Q: What does PET-OMat-S (machine-learned potential) give for KLiAg3NBr2 (R3m, no. 160) (remark: doubtful: the cell and its end members may not have kept one structure)?
A: The KLi4NBr2–KAg4NBr2 mixing energy (R-3m endmembers as reference) is 3.570 meV per atom.